Computed values

Task: estimate the DFT (LDA) result for V2SnPtS7Te (No. 8) (remark: doubtful: it includes the strain energy of another functional's geometry).
Answer: energy of mixing ΔE_mix (reference states: Sn3PtS7Te and V3PtS7Te, both in space group R3m) 37.27 meV atom⁻¹